DFT results

We ran r2SCAN+rVV10 on Cd$_3$Te$_2$S [P3m1] and found that its thermal expansion coefficient along the a axis at room temperature is 5.4 ppm/K, its b-axis CTE at room temperature is 5.4 ppm/K and its c-axis CTE at room temperature is 1.5 ppm/K. We ran r2SCAN on HfTi$_2$N [Cmmm] and found that its thermal expansion coefficient along the a axis at room temperature is 5.9 ppm/K, its b-axis CTE at room temperature is 7.5 ppm/K and its c-axis CTE at room temperature is 4.3 ppm/K. We ran r2SCAN on V$_3$S$_4$ (trivanadium tetrasulfide) [P6$_3$/m] and found that its thermal expansion coefficient along the a axis at room temperature is 12.2 ppm/K, its b-axis CTE at room temperature is 12.2 ppm/K and its c-axis CTE at room temperature is 11.6 ppm/K. When alpha-Sr3(PO4)2 [R-3m] is calculated with r2SCAN, the thermal expansion coefficient along the a axis at room temperature is 17.6 ppm/K, the b-axis CTE at room temperature is 17.6 ppm/K and the c-axis CTE at room temperature is 11.9 ppm/K. We ran r2SCAN on alpha-hafnium and found that its thermal expansion coefficient along the a axis at room temperature is 5.6 ppm/K, its b-axis CTE at room temperature is 5.6 ppm/K and its c-axis CTE at room temperature is 7.9 ppm/K. When it is measured, the linear thermal expansion coefficient is 6 10⁻⁶/K (97.0 wt% Hf) and the linear thermal expansion coefficient is 5.9 10⁻⁶/K (hcp). We ran r2SCAN on ordered inverse spinel magnesium orthotitanate and found that its thermal expansion coefficient along the a axis at room temperature is 7.2 ppm/K, its b-axis CTE at room temperature is 7.2 ppm/K and its c-axis CTE at room temperature is 8.3 ppm/K. Experiment gives Mg2TiO4 (Fd-3m) a linear thermal expansion coefficient of 10.1 10⁻⁶/K (298 to 773 K). When BaTi$_4$O$_9$ (barium tetratitanate) [Pmmn] is calculated with r2SCAN, the thermal expansion coefficient along the a axis at room temperature is 12.6 ppm/K, the b-axis CTE at room temperature is 6.8 ppm/K and the c-axis CTE at room temperature is 5.0 ppm/K. In the lab, it shows a linear thermal expansion coefficient of 8.3 10⁻⁶/K (ceramic, substrate, typical value) and a linear thermal expansion coefficient of 9.4 10⁻⁶/K (ceramic, 298 K). We ran r2SCAN on Ba(BF$_4$)$_2$ (barium tetrafluoroborate) [C2/m] and found that its thermal expansion coefficient along the a axis at room temperature is 8.1 ppm/K, its b-axis CTE at room temperature is 10.2 ppm/K and its c-axis CTE at room temperature is 48.0 ppm/K.